Computed values

an O vacancy near the interface of HfO2/SiO2 on Si(001), 2.2 Å into the amorphous SiO2 from interface 1, the upper (001) face of Si against SiO2, at a site bonded to 2 Si, Fermi level at the VBM of Si, against O2 molecules; r²SCAN (remark: one site in one model; not checked against measurements); formation energy (charge 0) 5.61 eV
reaction Cr(PF3)(g) → Cr(g) + PF3(g); B2GP-PLYP-D3(BJ)//ωB97X-D3(BJ) (remark: not checked against measurements); bond dissociation energy at 0 K 0.08 eV
amorphous InGaZnO4, O atom (bonded to 2 Ga and 2 Zn at 1.87 to 2.24 Å), defect-free, quenched sample 6; HSE06 on r2SCAN geometries (remark: such values missed their lab check; a learned potential made the glass); quadrupole coupling C_Q of ¹⁷O -3.04 MHz
beta-Si3N4 (0001) surface, 6.0 NH2/nm² + 6.0 NH/nm², reaction N-H* + Ru(EtCp)(dmpd) → N-Ru(EtCp)* + Hdmpd (first ligand exchange; dmpd = 2,4-dimethylpentadienyl), 1.50 nm² cell; r2SCAN+rVV10; length of the new Ru-N bond in the product 1.94 Å
gaseous NbF5(AsH3); PBE0-D3(BJ); shortest Nb-F distance (centre to ligand) 1.833 Å; longest Nb-F distance (centre to ligand) 1.865 Å; Nb-As distance (centre to ligand) 2.928 Å; intrinsic atomic orbital charge on the central Nb 2.10 e; Bader charge on the central Nb 3.08 e
In,Nb-codoped polar orthorhombic Hf0.5Zr0.5O2 (Pca2₁) with 12.5% In and 12.5% Nb on the cation sites, stress-free, one quasi-random Hf12Zr12In4Nb4O64 cell; r2SCAN+rVV10; effective coordination number of In 6.5; mean bond length of In 2.192 Å; effective coordination number of Hf 6.7; mean bond length of Hf 2.130 Å; effective coordination number of Zr 6.7; mean bond length of Zr 2.142 Å
Al substituting for Mo at the (211) twin boundary in C11b MoSi2, most stable site, one solute atom per 0.85 nm²; r²SCAN; shortest Al-Si distance from the solute 2.58 Å; shortest Al-Mo distance from the solute 2.90 Å; Bader charge of the Al solute 1.77 e; Voronoi volume of the Al solute 15.8 Å³
cubic GaAs, point defect O_As, in its lowest form at each charge; DD-r2SCAN; lowest principal value of the elastic dipole (positive if it expands the crystal) (charge +1, Fermi level at the valence band top) -10.0 eV; middle principal value of the elastic dipole (positive if it expands the crystal) (charge +1, Fermi level at the valence band top) -10.0 eV; highest principal value of the elastic dipole (positive if it expands the crystal) (charge +1, Fermi level at the valence band top) 1.1 eV
Mo(110), with half a layer of O in threefold hollows (2×1), Ga atom (in C2H6Ga; bonded to 2 C, and to 2 O of the surface) of reacted GaMe3 (split into C2H6Ga (on O) and CH3 (on Mo)), coverage 0.89 per nm²; r2SCAN+rVV10 (remark: other products may be lower); bond length Ga-C 1.95 Å; bond length Ga-O (to the surface) 2.02 Å; height above the adsorbate-free surface's top heavy atom 1.7 Å
bare Ir(111), N atom (in NH2; bonded to 2 H, and to 2 Ir of the surface; one of 2 alike) of the adsorbed product of the step N2H4 → NH2* + NH2* (N2H4 dissociates at its N-N bond), coverage 0.98 per nm²; r2SCAN ΔSCF on r2SCAN+rVV10 geometries (remark: not checked against measurements; the product may have lower forms); core-level N 1s binding-energy shift (relative to N bonded to 2 H and N in gaseous N2H4, after adding the adsorbate-free surface's work function) -1.80 eV; initial-state part of the N 1s shift (relative to N bonded to 2 H and N in gaseous N2H4, after adding the adsorbate-free surface's work function) 2.64 eV; final-state (screening) part of the N 1s shift (relative to N bonded to 2 H and N in gaseous N2H4, after adding the adsorbate-free surface's work function) -4.44 eV
4H-SiC [P63mc], F_i–O_i complex, 4H polytype, charge -1, Cs symmetry, atom: the defect's O, with 1 C and 2 Si as neighbours; r²SCAN; single-atom (Einstein) wavenumber (stiffest axis, with all other atoms held) 956 cm-1; single-atom (Einstein) wavenumber (middle axis, with all other atoms held) 662 cm-1; single-atom (Einstein) wavenumber (softest axis, with all other atoms held) 265 cm-1
clean Pt(111) surface, reaction [C2H3O2]* + MoCl5 → Cl* + [C2H3O2]MoCl4* at a full inhibitor layer of acetic acid (bound by AcOH → C2H3O2* + ½ H2; 7.2 per nm²), 1.67 nm² cell; optB88-vdW//r2SCAN+rVV10 (remark: not checked against measurements; an unconfirmed saddle); transition-state energy (relative to the separated reactants) 1.32 eV
formation of Pt(NH2)2Cl2(CO) from PtCl2(CO) and N2H4 by gas-phase oxidative addition; ωB97X-D3(BJ); reaction entropy at 298 K and 1 bar -164.4 J/(mol K); zero-point contribution to the reaction enthalpy -0.4 kJ/mol
Si-terminated CoSi2(111) surface with one Si atom at 1.5 Å depth replaced by F; rev-vdW-DF2 (remark: metastable, as the impurity lies over 1 eV lower away from the site); height of F above the clean surface's top atoms -1.46 Å; displacement of F from the lattice site 0.44 Å; distance from F to the nearest Co 2.15 Å; distance from F to the nearest Si 2.46 Å; Bader charge of F -0.72 e; largest displacement of a host atom 0.19 Å
gas-phase reaction SiF3(OMe) → SiF3 + OMe; CCSD(T)//PBE0-D3(BJ) (remark: not checked against measurements); bond dissociation enthalpy at 298 K 531.4 kJ/mol
anatase TiO2 with 1 Ga for Ti and 1 interstitial H in 8 formula units, lowest arrangement found, stress-free, space group P1; DD-PBE0 on r2SCAN+rVV10 geometries (remark: not checked against measurements); computed band gap 3.57 eV
Si(100)-(2×1), with one H on each dimer atom, etch step (*Si)2(*SiH)Si(OCH3) + HF(g) → (*Si)2SiF(OCH3) + *SiH2 (HF breaking the Si-Si dimer bond), 1.18 nm² cell; rev-vdW-DF2//r2SCAN+rVV10 (remark: not checked against measurements); adsorption energy before reaction (negative if bound) -0.47 eV; reaction energy (from the separated reactants to the product) -1.36 eV
CF2/InP(110) adsorption system with a bare substrate, coverage 0.68 per nm², intact; r2SCAN+rVV10 (remark: a bond of the surface opens); shortest bond from adsorbate C to surface In 2.20 Å; shortest bond from adsorbate C to surface P 1.89 Å; largest change in C-F bond length on adsorption 0.117 Å
gamma-InSe, point defect P_i; r2SCAN+rVV10; Bader charge of the P atom (defect charge +1) -0.55 e; Bader charge of the P atom (defect charge 0) -0.84 e; Bader charge of the P atom (defect charge -1) -1.08 e
tetragonal Ru2Al3 [I4/mmm], point defect Ti_Al, the 2a Al site; RPBE + defect scattering theory (remark: not checked against measurements); residual resistivity in the dilute limit (averaged over directions) 24.5 μΩ cm per at.%
Ti2Cu [I4/mmm]; r2SCAN + Boltzmann transport with electron-phonon scattering (remark: this method missed its lab check on Hall coefficients for a constant mean free path); ordinary weak-field Hall coefficient at 295 K (negative if electron-like) (field along a) 8.32 ×10⁻¹⁰ m³/C; ordinary weak-field Hall coefficient at 295 K (negative if electron-like) (field along c) 0.917 ×10⁻¹⁰ m³/C; ordinary weak-field Hall coefficient at 295 K (negative if electron-like) (averaged over directions) 5.85 ×10⁻¹⁰ m³/C; phonon-limited Hall mobility at 295 K (from the means over directions) 22 cm²/(V s)
alpha-GeTe [R3m], point defect Cr_i, with the pure elements as reservoirs; r2SCAN+rVV10 with HSE06 band edges (remark: a lower state may be missing; not checked against measurements); formation energy with Fermi level in mid gap 1.14 eV; most stable charge with Fermi level in mid gap 1 e
the gas-phase dissociative electron attachment e⁻ + BMeCl2 → BMeCl⁻ + Cl; CCSD(T)//ωB97X-D3(BJ) (remark: not checked against measurements); thermochemical threshold energy at 0 K 4.48 eV
OH-terminated α-cristobalite SiO2(101) bearing 4.9 single Si–OH groups per square nanometer, O atom (in C6H15O3Si; bonded to C and Si; accepting an H bond from O; one of 3 alike) of the adsorbed product of the step O-H* + Si(OEt)4 → O-Si(OEt)3* + EtOH, coverage 0.61 per nm²; PBEsol ΔSCF on r2SCAN+rVV10 geometries (remark: not checked against measurements; the product may have lower forms); core-level O 1s binding-energy shift (relative to O bonded to C and Si in gaseous Si(OEt)4) 0.55 eV
an intermediate of the gas-phase reaction Al(CH3CH(CH3)O)(CH3)2 + Si(OCH3)(OSiH3)3 → Al(CH3O)(CH3)2 + Si(OSiH3)3(OCH(CH3)2), singlet, with both the old and the new bonds; second reactant: a molecular model of a methoxy group; surface modeled: silica; PBE0-D3(BJ)//ωB97X-D3(BJ) (remark: not checked against measurements); enthalpy at 298 K relative to the separated reactants -114.1 kJ/mol
Tb-substituted polar orthorhombic Hf0.5Zr0.5O2 with Tb on 12.5% of cation sites and 3.12% of the O sites vacant to compensate it, stress-free, one quasi-random Hf14Zr14Tb4O62 cell, single domain, axis 1 the long one and 3 along the polarization as counted from fluorite; GGA-PBEsol (remark: not checked against measurements; functionals disagree widely); piezoelectric constant e33 -0.68 C/m²
amorphous In-Ga oxide (In:Ga = 1:2), O atom (bonded to 2 In and 1 Ga; 3.14 Å from the defect) at an O vacancy (charge +2; the missing O was bonded to 1 In and 2 Ga; nearest metals In at 1.9 Å, Ga at 2.0 Å, Ga at 2.1 Å, In at 3.3 Å and In at 3.4 Å); LAK on r2SCAN geometries (remark: such values missed their lab check; a learned potential made the glass; includes a lasting rearrangement of the glass); quadrupole coupling C_Q of ¹⁷O 2.43 MHz
HF attack on an In(OH)F(H2O)-OIn(OH)2(H2O) cluster representing In2O3 with In–O bond rupture in aqueous medium, 3 further explicit waters, etchant at 1 mol/L, a path on which the metal first binds the new group; r2SCAN-D4/SMD//B3LYP-D4 (remark: this method missed its lab check; the change with temperature is unreliable; the metal has fewer neighbors than in many solids, so may react far more easily than its film; the metal may hold too few waters; ωB97M-V's barriers on metals are below measured ones; forms with a further bridge, which can be much lower, were left out); log10 of the Eyring rate per bond in s⁻¹ (80 °C, 1 mol/L of etchant) 6.7
gas-phase dissociation ZrCl4(NMe3) → ZrCl3(NMe3) + Cl; r2SCAN-D4//ωB97X-D3(BJ) (remark: not checked against measurements); bond dissociation energy at 0 K 4.73 eV
HfI4 adsorbed on hydroxylated m-HfO2(-111), 2.3 terminal + 2.3 bridging OH nm⁻², coverage 0.76 per nm², reacted: split into HfI3 (on Hf and O) and I (on Hf), 1 Hf-I bond opened; HSE06-D3//r2SCAN+rVV10 (remark: not checked against measurements; other products may be lower); reactive adsorption energy from the gas (negative if exothermic) -3.95 eV
solution-phase equilibrium [Sn(OH)(H2O)3]⁺ ⇄ [Sn(OH)2(H2O)] + H⁺ + H2O (solvent: water); ωB97M-V/SMD//B3LYP-D4 with no outer waters and a literature proton hydration energy (remark: this method missed its lab check; the method's mean absolute error on like measurements is 4.1 log units); pKa at 25 °C 1.3; standard Gibbs energy of reaction at 25 °C 7.6 kJ/mol
an O vacancy with added 2 H near the interface of nitrided SiO2 on the polar faces of 4H-SiC, 0.9 Å into the amorphous SiO2 from interface 1, the Si face, (0001), of 4H-SiC against nitrided SiO2; TASK (remark: one site in one model; the same calculation in HSE06 missed its lab check); transition level above valence band of 4H-SiC (+2/0) 0.14 eV